{"formula": "rhombohedral CeNpPSe", "sg": "R3m", "xc": "HSE06 hybrid DFT", "calculated band gap [eV]": 0.00}
{"formula": "Cs5ThSe4", "sg": "C2/m", "xc": "r2SCAN+rVV10", "nearest neighbours (Th–Se) [Å]": 2.87, "nearest neighbours (Cs–Se) [Å]": 3.38}
{"formula": "cubic CrTiW2", "sg": "F-43m", "xc": "r2SCAN meta-GGA", "reflectance (450 nm) [%]": 55, "reflectance (550 nm) [%]": 57, "reflectance (633 nm) [%]": 56, "reflectance (650 nm) [%]": 57}
{"formula": "Ca2LaAl6", "sg": "P6/mmm", "xc": "r2SCAN meta-GGA", "mean Bader basin volume (Ca) [Å³]": 14.7, "mean Bader basin volume (La) [Å³]": 23.9, "mean Bader basin volume (Al) [Å³]": 26.4}
{"formula": "Sr3Al8", "sg": "Immm", "xc": "r2SCAN meta-GGA", "electrons per atom (filled shells, Al 3p)": 2.5, "band centre from the Fermi level (filled shells, Al 3p) [eV]": -2.44}
{"formula": "Ta6W5Mn", "sg": "Immm", "xc": "r2SCAN meta-GGA", "sizes of spin moments (with spin-orbit coupling, Mn) [μB]": 2.86}
{"formula": "trigonal Bi3Br7S", "sg": "P3m1", "xc": "r2SCAN+rVV10", "distance to the next valence band [eV]": 0.00}
{"formula": "triclinic AmNpO8P2", "sg": "P-1", "xc": "r2SCAN meta-GGA", "net moment [μB per atom]": 0.83}
{"formula": "tetragonal Hf2Pd2Sc", "sg": "P4/mbm", "xc": "r2SCAN meta-GGA", "absorption of a small sphere in water (400 to 700 nm) [μm²/μm³]": 22, "absorption of a small sphere in water (700 to 1350 nm) [μm²/μm³]": 4.4}
{"formula": "tetragonal Cu4Pd4Zn", "sg": "I4/mmm", "xc": "r2SCAN meta-GGA", "permittivity at 633 nm (ε1)": -9.4, "permittivity at 633 nm (ε2)": 17}
{"formula": "tetragonal F8GdLiU", "sg": "I-4", "xc": "r2SCAN+U", "energy of formation [eV per atom]": -3.97}
{"formula": "Ba2Ag3Al5", "sg": "Ibam", "xc": "r2SCAN meta-GGA", "unscreened plasma energy of free electrons [eV]": 3.27, "least unscreened plasma energy over polarisations [eV]": 2.82, "lowest plasmon [eV]": 11.15, "plasmonic quality −ε1/ε2 at 633 nm": 0.53, "sunlight absorbed by an opaque piece [%]": 37, "daylight through a 10 nm film [%]": 35}
{"formula": "tetragonal Ba6Fe25S27", "sg": "P-4m2", "xc": "r2SCAN meta-GGA", "other spins edge below the valence band top [eV]": 0.02, "other spins edge above the conduction band bottom [eV]": 0.17}
{"formula": "tetragonal Al4Au4Ba", "sg": "I4/m", "xc": "r2SCAN meta-GGA", "electrons per atom (filled shells, Ba 5p)": 6.0, "band centre from the Fermi level (filled shells, Ba 5p) [eV]": -14.41, "electrons per atom (filled shells, Au 5d)": 9.6, "band centre from the Fermi level (filled shells, Au 5d) [eV]": -5.72, "electrons per atom (filled shells, Al 3p)": 2.5, "band centre from the Fermi level (filled shells, Al 3p) [eV]": -4.04}
{"formula": "hexagonal Ba5Cl2O9Ta2", "sg": "P6_3/mmc", "xc": "r2SCAN meta-GGA", "bulk over shear modulus": 2.57, "longitudinal sound speed [km/s]": 3.92, "transverse sound speed [km/s]": 1.98, "mean sound speed [km/s]": 2.23, "Debye temperature [K]": 239, "minimum lattice thermal conductivity [W/(m K)]": 0.57}
{"formula": "triclinic C4H9N9O5", "sg": "P-1", "xc": "r2SCAN meta-GGA", "r2SCAN gap without the coupling [eV]": 1.83}